{"compound": "chalcopyrite GaAgSe2", "space_group": "I-42d, tetragonal", "method": "PET-MAD-S 1.6 (machine-learned potential)", "lowest q = 0 optical phonon frequency ν_opt (minus sign if imaginary) [cm-1]": 30.14}
{"compound": "tetragonal ordered ZnSe0.8Te0.2", "space_group": "I-4m2, tetragonal", "system": "biaxially strained by +2% in the (100) plane", "method": "PET-OMAD-S+D3(BJ) (machine-learned potential)", "lowest q = 0 optical phonon frequency ν_opt (minus sign if imaginary) [cm-1]": 44.61}
{"compound": "cubic Ge3Sb4", "space_group": "Fd-3m, cubic", "method": "DFT-PBEsol", "lowest q = 0 optical phonon frequency ν_opt (minus sign if imaginary) [cm-1]": -46.12}
{"compound": "orthorhombic ZnGeN2", "space_group": "Pna21", "system": "+2.25% biaxial strain in the (001) plane", "method": "DFT (r2SCAN)", "lowest q = 0 optical phonon frequency ν_opt (minus sign if imaginary) [cm-1]": 129.2, "mean electronic dielectric constant ε_∞": 5.647, "directionally averaged long-wavelength refractive index": 2.376, "lab value": "ZnGeN2 (Pna21): refractive index = 2.34 (film, at 632.8 nm, in the basal plane, TM guided mode, assumed to be n_y)"}
{"compound": "SbI3Br2Cl6", "space_group": "P-1", "system": "at 1.5 GPa", "method": "HSE06+D3(BJ)", "lowest q = 0 optical phonon frequency ν_opt (minus sign if imaginary) [cm-1]": 47.07}
{"compound": "tetragonal ordered NaMgAs0.5Sb0.5", "space_group": "P4mm, tetragonal", "method": "DFT-PBEsol", "lowest q = 0 optical phonon frequency ν_opt (minus sign if imaginary) [cm-1]": 78.39}
{"compound": "rhombohedral Cu2CoCa", "space_group": "R3m, rhombohedral", "method": "DFT (r2SCAN)", "lowest q = 0 optical phonon frequency ν_opt (minus sign if imaginary) [cm-1]": 86.17}
{"compound": "cubic SnRaO3", "space_group": "Pm-3m, cubic", "method": "DFT (r2SCAN)", "lowest q = 0 optical phonon frequency ν_opt (minus sign if imaginary) [cm-1]": 129.9, "optical anisotropy Δn (n_e − n_o)": 0.000}